formula, symmetry, system, functional, isomer shift against CaSnO3 or SnO2 (Sn) [mm/s], quadrupole splitting (Sn) [mm/s], field gradient Vzz (Sn) [×10²¹ V/m²], field gradient's asymmetry (Sn)
Li2BaSnSe4, "I-42m, no. 121", 119Sn Mössbauer parameters, r2SCAN+rVV10, 1.52, 0.02, -0.28, 0.00